| Compound | Space group | System | Theory | Remark | Result |
|---|---|---|---|---|---|
| o-hafnia | Pca2<sub>1</sub>, #29 | defect pair of Mg incorporated on the Hf sublattice and Mg incorporated on the Hf sublattice (Mg<sub>Hf</sub>–Mg<sub>Hf</sub>), charge -1, spin 1/2, about C1 symmetry, nucleus: O with 1 O at 1.33 Å, 2 Mg at 2.25 to 2.30 Å and 1 Hf at 2.50 Å, 1.33 Å from the atom with the most spin | PBEsol on HSE06 geometries | this charge is never the stable one; the electron may be partly the host's own; the sign means little, as η is near 1 | ¹⁷O NQCC 14.2 MHz |
| stepped silicon (001)-(2×1) surface, rebonded SB edge structure, all other surface sites capped by H | - | reaction CH3* + H* → CH4(g) (recombinative desorption) at two neighbouring rebonded atoms at a step's foot (Si-CH3 and Ge-H), in-plane supercell area 4.73 nm² | transition-state theory on HSE06-D3(BJ)//r2SCAN+rVV10 with a ωB97M-V cluster correction | r2SCAN+rVV10 missed its lab check on barriers; a state with two lone dangling bonds may have a lower, spin-polarized form | common logarithm of the reaction rate constant over the barrier (s⁻¹) at T = 400 °C -9.0; common logarithm of the reaction rate constant over the barrier (s⁻¹) at T = 600 °C -3.9; common logarithm of the reaction rate constant over the barrier (s⁻¹) at T = 800 °C -0.7; common logarithm of the reaction rate constant over the barrier (s⁻¹) at T = 1000 °C 1.6 |
| reaction Rh(MeCp)* → Rh* + (MeCp)* on Rh(100) | - | - | rev-vdW-DF2 | this method puts whole depositions too far uphill; a ligand is bound by another atom than usual; an adsorbate's ring lies on the surface, and has nearly left its metal | Δ<sub>r</sub>E for separately adsorbed species -0.16 eV |
| short-circuited metal-insulator-metal stack (metal: Pt(111), insulator: wurtzite Al<sub>0.67</sub>Sc<sub>0.33</sub>N(0001)) | - | 8 cation planes thick, ordered alloy with zigzag chains of the rarer cation, fcc Pt strained to fit the film, abrupt single-domain model, with 1 N removed and 1 O added for each outermost cation at its top interface | PBEsol on r2SCAN+rVV10 geometries | not checked against measurements; a band edge is near the Fermi level in r2SCAN+rVV10, so carriers may spill into the film | up-minus-down polarization difference in n-type SBH, averaged over both electrodes -1.17 eV |
| α-cristobalite SiO<sub>2</sub>(101) surface with 4.9 single silanol groups per nm² | - | band of the Si-O stretch of OH bonded to Si (mixed with the motion of the slab's own bonds; bend of OH bonded to Si; the higher in wavenumber of 2 such; 6 modes per cell) at the reacting site after the step Zr-O-H* + HfCl4 → Zr-O-HfCl3* + HCl (earlier: ZrCl4 binds at O-H and loses Cl as HCl, then H2O replaces the grafted group's Cl with OH, releasing HCl (three times)), 1.6 nm² per periodic cell | rev-vdW-DF2 | such values missed their lab check in r2SCAN+rVV10; the product may have lower forms | intensity-weighted mean harmonic frequency 950 cm-1 |
| AlH(CH<sub>3</sub>)<sub>2</sub>(a) → Al(CH<sub>3</sub>)<sub>2</sub>(a) + H(a) on the Al-terminated (100) face of NiAl | - | - | rev-vdW-DF2 | this method missed its lab check | forward barrier E<sub>a</sub>,fwd, referenced to the adsorbed reactant 0.43 eV; apparent activation energy relative to the gas-phase reactant -1.75 eV |
| wurtzite AlN | P63mc | Au on Al's site, charge -1, spin 1/2, about C3v symmetry, nucleus: Al with 4 N at 1.86 to 1.91 Å, 3.11 Å from the atom with the most spin, mean of 3 alike | DD-PBE0 on HSE06 geometries | - | ²⁷Al C<sub>Q</sub> 4.07 MHz; Voronoi spin population of the atom 0.001 electrons |
| amorphous In-Ga-Zn-O (In:Ga:Zn = 2:3:1) | - | O atom (bonded to 3 Ga; 3.13 Å from the defect) at an O vacancy (charge 0; the missing O was bonded to 1 In, 2 Ga and 1 Zn; nearest metals In at 1.6 Å, Ga at 1.7 Å, Ga at 2.3 Å, Zn at 2.8 Å and Ga at 3.4 Å) | HSE06 on r2SCAN geometries | such values missed their lab check; a learned potential made the glass | ¹⁷O C_Q 6.50 MHz |
| bilayer of BiTeCl (Te-Bi-Cl from the bottom) on BiTeCl (Cl-Bi-Te from the bottom) in AcB BcA stacking | - | stacking sequence read from the bottom up, capital letters denote anions | LDA | not checked against measurements | energy relative to AcB CaB stacking 114.46 meV per unit cell; interlayer distance between facing atomic planes 3.898 Å |
| amorphous InGaZnO4 of low density (5.24 g/cm³) | - | O atom (bonded to 1 In and 2 Ga; 3.67 Å from the defect) at interstitial H (charge +1; as a hydroxyl; nearest metals Ga at 2.4 Å, In at 2.6 Å, Zn at 2.7 Å, Ga at 2.9 Å and Zn at 3.4 Å) | r2SCAN | not checked against measurements; a learned potential made the glass; without the cell's charged background, about 0.2 eV higher per unit of positive charge; with the core hole its sign may differ | O 1s binding energy shift without final-state effects, relative to the O average in the defect-free film 0.55 eV; initial-state ΔBE(O 1s) vs. the same atom without the defect 0.12 eV |
| unsupported 6-cation-layer (001) slab cleaved from ferroelectric o-Hf<sub>0.5</sub>Zr<sub>0.5</sub>O<sub>2</sub> (Pca21) | - | P along c, Hf/Zr alternating planes, 1×2, +P face capped with 2 OH⁻ and −P face with 2 H⁺, 2×Sc_Hf and 1×V_O per 53 Å² cell, dopants in the topmost cation layer at the H⁺-capped −P face | LDA on r2SCAN+rVV10 geometries | not checked against measurements; sensitive to the arrangement of H | Δ[E<sub>vac</sub>(+P face) − E<sub>vac</sub>(−P face)] on doping 0.04 eV |
| aqueous-phase reaction of H<sub>3</sub>PO<sub>4</sub>, aided by H<sub>3</sub>O⁺, with the silicon nitride model compound Si(NH<sub>2</sub>)F<sub>2</sub>-NHSiH<sub>3</sub> to break the Si–N bond | - | 3 more waters included explicitly, 1 mol dm⁻³ etchant with its components already associated, proceeds associatively | PBE0-D3(BJ)/SMD//B3LYP-D4 | this method missed its lab check; the change with temperature is unreliable; probably overstates the barrier, as another protonated group would leave first; ωB97M-V's Si-N barriers are far below those from measured etch rates | log10(k<sub>Eyring</sub>/s⁻¹) per bond at 80 °C with 1 mol/L pre-associated etchant 5.4; log10(k<sub>Eyring</sub>/s⁻¹) per bond at 160 °C with 1 mol/L pre-associated etchant 7.0 |